Calculated properties

## alpha-gallium nitride, B_Ga-Be_Ga associate, charge 0, spin 1/2, about Cs symmetry, nucleus: Ga with 4 N at 1.95 Å, 4.5 Å from the atom with the most spin, mean of 2 alike
r2SCAN on HSE06 geometries results
remark: the isotropic part lacks core polarization; in a test radical the isotropic part was over 25% off the all-electron value
isotropic ⁶⁹Ga hyperfine coupling a: -6.19 MHz
axial ⁶⁹Ga hyperfine coupling b (A∥ = a + 2b): 0.48 MHz

## beta-gallium(III) oxide in C2/m, no. 12, point defect Sr_Ga, charge +1, spin 1, on the Ga site with 6 O at a mean 2.00 Å, about Cs symmetry, nucleus: Ga with 6 O at 1.92 to 2.07 Å, 3.24 Å from the atom with the most spin, mean of 2 alike
PBEsol on HSE06 geometries results
remark: a lower, rearranged state exists; the isotropic part lacks core polarization
isotropic ⁶⁹Ga hyperfine coupling a: -16.1 MHz
axial ⁶⁹Ga hyperfine coupling b (A∥ = a + 2b): 0.18 MHz

## cubic gallium arsenide, Mg_Ga-V_As associate, charge +1, spin 1/2, about C3v symmetry, nucleus: Ga with 4 As at 2.47 to 2.49 Å, 3.82 Å from the atom with the most spin, mean of 3 alike
PBEsol on HSE06 geometries results
remark: this charge is never the stable one; not fully relaxed; the isotropic part lacks core polarization
isotropic ⁶⁹Ga hyperfine coupling a: 12.4 MHz
axial ⁶⁹Ga hyperfine coupling b (A∥ = a + 2b): 1.39 MHz